rock salt Al0.75Sc0.25N with P on 8.33% of the anion sites (stress-free, one quasi-random Al36Sc12P4N44 cell) was studied in DFT (r2SCAN) (remark: not checked against measurements), where its cell length a equals 4.305 angstrom.
Within B2GP-PLYP-D3(BJ)//ωB97X-D3(BJ), gaseous WH3 (name: tungsten trihydride) (remark: not checked against measurements; a ground state's spin is unsure) is found to have an AIE (cation rearranges) of 8.55 eV.
Within hybrid DFT (HSE06), a substitutional W atom in alpha-Ge (neutral, 2 unpaired electrons) (remark: from a small supercell, whose images affect the defect strongly) is found to have an onsite force constant Φii of the tungsten atom along any direction of 15.7 eV/Å².
Within ωB97M-V//ωB97X-D3(BJ), the gas-phase electron–CHFBr2 collision process yielding the CHFBr⁺ fragment ion, a neutral Br atom and 2 free electrons is found to have an Eth (thermochemical, 0 K) of 10.96 eV.